Computed values

Ti2TaIn in No. 123; HSE (remark: doubtful: it includes the strain energy of another functional's geometry); enthalpy of formation: -0.16 eV atom⁻¹
lanthanum disulphide in No. 12; HSE12; theoretical band-gap energy: 3.05 eV
ZrZn2Ge in No. 123; PET-MAD-S 1.6 (machine-learned potential); cell volume per atom: 16.4 Å3/atom
Pt2AuZn3 in No. 123; GGA-PBEsol (remark: without LO-TO splitting); top zone-centre optical mode: 213 cm^-1
CoNiB in Fmmm; r2SCAN+rVV10; net magnetic moment μ: 0.48 Bohr magnetons per atom
L12 Pt3Ag, +2% uniaxial deformation along [110]; PET-OMat-S (machine-learned potential) (remark: without LO-TO splitting); top zone-centre optical mode: 187 cm^-1
Mg3Cu2Pb in No. 123; LDA; DOS near E_F (about ±0.2 eV): 0.310 states/eV per atom
AgMg2GaTe4 in I-42m; PET-OMat-S (machine-learned potential); enthalpy of formation: -0.58 eV atom⁻¹